{"formula": "amorphous InGaZnO4", "case": "O atom (bonded to 3 In; 3.02 Å from the defect) at an O vacancy holding two H (charge 0; as two H on metals; the missing O was bonded to 1 In, 1 Ga and 1 Zn; nearest metals Ga at 1.9 Å, Zn at 2.3 Å, In at 2.5 Å, Ga at 2.8 Å and Ga at 3.1 Å)", "xc": "r2SCAN meta-GGA", "remark": "not checked against measurements; a learned potential made the glass; includes a lasting rearrangement of the glass; with the core hole its sign may differ", "initial-state O 1s core-level binding energy shift relative to the O average in the defect-free film [eV]": -0.91, "initial-state O 1s core-level shift (CLS) from the same atom's binding energy in the pristine structure [eV]": -0.03}